DFT results

Formula; Symmetry; System; Theory; Result; observed
tetragonal RhCuCd2Sb2; I-42d; -; r²SCAN+rVV10; mean atomic volume 20.6 Å³ per atom; -
monoclinic V2W8Mo2O35; C2; -; DD-RSH-CAM with spin-orbit coupling; theoretical energy band gap 3.83 eV; -
tetragonal Na2BaCrO5; I4/mcm; face: (0 0 1); a learned potential, on slabs that it relaxed and DFT didn't; "average surface energy of the equilibrium crystal shape from slabs relaxed with a machine-learned potential rather than DFT 0.45 J/m^2; relative area of the predominant {hkl} family on the equilibrium crystal shape (ECS), from MLIP-optimized slabs without DFT reoptimization 40 %; flatness of the Wulff construction from slabs optimized with a machine-learned interatomic potential and not with DFT 1.13; elongation of the Wulff construction from slabs optimized with a machine learning interatomic potential but not with DFT 1; Wulff particle sphericity Ψ (surface slabs relaxed by a machine-learning force field, not DFT) 0.89; proportion of the equilibrium habit covered by {001} faces, based on MLP-relaxed slabs without DFT re-relaxation 25 %"; -
orthorhombic InAl2P3; Cmc21; -; DFT (r2SCAN); bulk modulus K 83 GPa; -
orthorhombic CoPtP; Pnma; elements: metals; DFT (r2SCAN); minimum site-exchange energy of two unlike atoms 0.71 eV; -
monoclinic TiGe2O6(100) surface; C2/c; -; DFT (PBEsol); E_surf 0.58 J/m^2; -
monoclinic Cs3BAs2; C2/c; -; hybrid DFT (HSE06); theoretical energy band gap 2.29 eV; Cs3BAs2 (monoclinic): band gap = 1.8 eV (single crystal)
hexagonal Ba4Ca8H21F3; P-62m; -; DFT (r2SCAN); mean atomic volume 14.3 Å³ per atom; -